Computed values

MACE-MPA-0 (machine-learned potential) predicts that Mg2H2GeO5 [Imm2] (strained +4.5% in shear between [010] and [001]) has a strain energy of 1.008 meV per atom and a shear stress τ of 0.566 GPa.
rigid-ion Morse (force field) predicts that ordered Ge0.5Si0.5O2 [P63] ((0001) in-plane biaxial strain of -3%) (remark: doubtful) has a strain energy of 10.51 meV per atom and an average in-plane stress (tensile positive) of -1.986 GPa.
PBEsol gives ordered Ga0.125Al0.875As [P-4m2] (+3% biaxial strain parallel to (001), zero out-of-plane strain) a strain energy of 19.48 meV per atom and an average in-plane stress (tensile positive) of 4.279 GPa.
LDA predicts that ordered TiGa0.25Al0.75 [Pmmm] (+1.5% biaxial strain parallel to (010), zero out-of-plane strain) (remark: doubtful: it includes the strain energy of another functional's geometry) has a strain energy of 28.37 meV per atom.
SevenNet-0 (machine-learned potential) predicts that PbSb2O6-type CaSb2O6 [P-31m] (+2.25% uniaxial strain along [1-100], other dimensions held) has a strain energy of 4.655 meV per atom and a stress along the uniaxial loading direction (positive for tension) of 4.723 GPa.
PBEsol predicts that Bi4O4TeSe [Cmmm] (uniaxial strain ε = -1% along [010]) has a strain energy of 0.661 meV per atom and a stress along the uniaxial loading direction (positive for tension) of -0.937 GPa.
PET-OMat-S+D3(BJ) (machine-learned potential) predicts that ordered W0.5Mo0.5S2 [R3m] ((0001) in-plane biaxial strain of +0.75%) has a strain energy of 1.536 meV per atom and an average in-plane stress (tensile positive) of 1.897 GPa.
MACE-MPA-0 (machine-learned potential) predicts that Sn4Ge9Si3 [Cm] (-3% biaxial strain in the (100) plane, other dimensions held) has a strain energy of 22.66 meV per atom and an average in-plane stress (tensile positive) of -5.173 GPa.
MACE-MPA-0 (machine-learned potential) predicts that La2RuAlO6 [I4/m] (uniaxial strain ε = -2.4% along [001]) has a strain energy of 5.020 meV per atom and a stress along the uniaxial loading direction (positive for tension) of -5.799 GPa.
MACE-MPA-0 (machine-learned potential) gives Ag2BiO3 [Pc] (+1.12% shear strain between [100] and [010]) a strain energy of 0.088 meV per atom and a shear stress τ of 0.159 GPa.
PBE predicts that Na3Cl2I [P-3m1] ((0001) in-plane biaxial strain of +0.8%) has a strain energy of 0.179 meV per atom and an average in-plane stress (tensile positive) of 0.294 GPa.
MACE-MPA-0 (machine-learned potential) predicts that TiCoPtAl [Pmmm] ((001) in-plane biaxial strain of -0.8%) has a strain energy of 1.435 meV per atom and an average in-plane stress (tensile positive) of -2.114 GPa.